DFT results

## antifluorite rubidium oxide, at 2 GPa
evGW@r2SCAN results
theoretical E_g^dir: 4.609 eV

## Te2Se (P63mc), -1.5% uniaxial strain along [0001]
r2SCAN+D3(BJ) results
atomic volume: 30.0 Å^3/atom

## Cd4HgMgSe4Te2 (Pmm2), at 1.5 GPa
HSE06 results
distance from Cd to its farthest first-shell neighbor: 2.785 Å
volume change: -3.004 %

## niobium vanadium nitride (NbVN) (P4/nmm)
PBEsol results
bulk modulus K: 284 GPa

## B2Ga5InP8 (R3m)
PET-OMat-S (machine-learned potential) results
remark: without LO-TO splitting
highest optical phonon frequency at Γ: 706 cm-1

## intermetallic Ag2NiSn (P3m1)
PET-OMat-S (machine-learned potential) results
heat of formation: 0.14 eV atom⁻¹

## La4Ni3PtO10 (P-1), -3% biaxial strain in the (001) plane
HSE06 results
atomic volume: 12.8 Å^3/atom

## Ba4N4ClF (C2)
r²SCAN results
DOS within ~0.2 eV of E_F: 0.417 states/eV per atom